Computed values

Q: What does r²SCANh give for TiPb2O6 in P-31m?
A: The calculated smallest direct gap is 2.214 eV.

Q: What does r2SCAN meta-GGA give for Ni₂Co₃Pd in P-6m2 (-0.5% equibiaxial strain in (11-20))?
A: The volume is 11 Å³/atom.